Formula, Symmetry, Functional, Calculated VBM–CBM gap [eV]
Ca2Sc2Si2O, I4/mmm, HSE06, 0.0